First-principles data

SevenNet-l3i5 (machine-learned potential) gives gallium aluminum sulfide (GaAlS<sub>3</sub>) in R-3, No. 148 a ΔE<sub>f</sub> of -0.75 eV/atom.